First-principles data

When a surface Cu atom (bonded to H and 9 Cu, and to Si of the adsorbate; 0.1 Å above the adsorbate-free surface's top heavy atom) beside reacted SiH2Br2 (split into BrH2Si (on Cu) and Br (on Cu)) on clean Cu(111) (surface concentration Γ = 1.14 nm⁻²) is calculated with RPBE ΔSCF on r2SCAN+rVV10 geometries (remark: its lab check passed, but had no case like this; other products may be lower), the EB(Cu 2p3/2) (EF = 0, calibrated to one experimental line) is 933.03 eV and the Cu 2p3/2 BE shift from the substrate signal is 0.22 eV.